Simulation summary

FeLaCN in P4/nmm | DFT-r2SCAN | unit-cell edge length a: 3.616 Å | cell length c: 7.455 Å | theoretical density: 7.520 g/cm^3 | nearest-neighbor distance averaged over all atoms: 1.884 Å | min. internuclear distance: 1.459 Å
VNbLi<sub>2</sub>Se<sub>4</sub> in P-6m2 | DFT-PBEsol | unit-cell edge length a: 3.425 Å | cell length c: 13.39 Å | theoretical density: 5.783 g/cm^3 | nearest-neighbor distance averaged over all atoms: 2.565 Å | min. internuclear distance: 2.500 Å
V3Au2 in I4/mmm | DFT-r2SCAN | unit-cell edge length a: 3.080 Å | cell length c: 15.64 Å
LaAu3Al3 in Pmmn | DFT-r2SCAN | unit-cell edge length a: 4.404 Å | lattice parameter b: 7.139 Å | cell length c: 8.663 Å | theoretical density: 9.886 g/cm^3 | nearest-neighbor distance averaged over all atoms: 2.671 Å | min. internuclear distance: 2.545 Å
Fe<sub>2</sub>CaSi<sub>2</sub> in I4/mmm, Ge<sub>Si</sub>, 1 out of 10 | DFT-r2SCAN | unit-cell edge length a: 3.861 Å | cell length c: 10.55 Å | doped-site bond distance d<sub>avg</sub>, averaged over the 4 nearest neighbours: 2.433 Å | change in cell volume per atom: 0.778 %
Ta7Mo5 in Cmmm, Zr substituting for Ta (next to 8 Ta), 1 in 14 | DFT-r2SCAN | unit-cell edge length a: 6.527 Å | lattice parameter b: 19.49 Å | cell length c: 3.219 Å | doped-site bond distance d<sub>avg</sub>, averaged over the 8 nearest neighbours: 2.887 Å | change in cell volume per atom: 0.939 %
AgPdRb<sub>2</sub>F<sub>6</sub> in I4/mmm | DFT-PBEsol | unit-cell edge length a: 6.110 Å | cell length c: 8.640 Å
Cm<sub>3</sub>CdO<sub>4</sub> in R-3m | DFT-PBEsol | unit-cell edge length a: 6.905 Å | cell length c: 8.556 Å
BiPdMg<sub>2</sub> in P4/mmm | DFT-r2SCAN | unit-cell edge length a: 3.324 Å | cell length c: 7.592 Å | theoretical density: 7.206 g/cm^3 | nearest-neighbor distance averaged over all atoms: 2.905 Å | min. internuclear distance: 2.770 Å
Ir3Co4Ag in P2/m, Fe substituting for Co (site 1 of 3), 1 in 16 | DFT-PBEsol | unit-cell edge length a: 4.516 Å | lattice parameter b: 5.301 Å | cell length c: 4.521 Å | doped-site bond distance d<sub>avg</sub>, averaged over the 12 nearest neighbours: 2.637 Å | change in cell volume per atom: 0.201 %
Mg2SnSiN4 in I-42m, Al substituting for Si, 1 in 5 | DFT-r2SCAN | unit-cell edge length a: 4.517 Å | cell length c: 9.577 Å | doped-site bond distance d<sub>avg</sub>, averaged over the 4 nearest neighbours: 1.887 Å | change in cell volume per atom: 1.235 %
Al<sub>8</sub>AsSb<sub>7</sub> in P3m1, Cd<sub>Al</sub> (site 6 of 8), 1 out of 32 | DFT-r2SCAN | unit-cell edge length a: 4.313 Å | cell length c: 28.54 Å | doped-site bond distance d<sub>avg</sub>, averaged over the 4 nearest neighbours: 2.742 Å | change in cell volume per atom: 0.404 %